First-principles data

1. magnesium sesquicarbide in C2/m, interstitial Fe: DFT-r2SCAN Eb of one added Fe atom -3.80 eV, relaxation volume of one Fe interstitial 20.5 Å^3, Fe-induced change in net cell magnetic moment (one atom added) 0.00 Bohr magnetons
2. Zr4N3 in C2/m, interstitial Fe: DFT-r2SCAN Eb of one added Fe atom -3.02 eV, relaxation volume of one Fe interstitial 11.4 Å^3, Fe-induced change in net cell magnetic moment (one atom added) 0.00 Bohr magnetons
3. HgZn₂O₃ in Fdd2, interstitial Fe: DFT-r2SCAN (remark: with the framework broken) Eb of one added Fe atom -0.13 eV
4. InGaO₂ in R3̄m, interstitial Fe: DFT-r2SCAN (remark: may include the filling of a band) Eb of one added Fe atom -2.13 eV
5. Ni₅B₂ in C2/c, interstitial Fe: DFT-r2SCAN (remark: with the framework broken) Eb of one added Fe atom -2.57 eV
6. monoclinic SrBiO₃, interstitial Fe: DFT-r2SCAN (remark: with the framework broken) Eb of one added Fe atom 0.05 eV
7. HfO2 in Pca21, interstitial Fe: DFT-r2SCAN Eb of one added Fe atom -4.90 eV, relaxation volume of one Fe interstitial 10.3 Å^3, Fe-induced change in net cell magnetic moment (one atom added) 2 Bohr magnetons
8. G-La2Si2O7 in P21/c, interstitial Fe: DFT-r2SCAN Eb of one added Fe atom -4.23 eV, relaxation volume of one Fe interstitial 6.3 Å^3, Fe-induced change in net cell magnetic moment (one atom added) 2 Bohr magnetons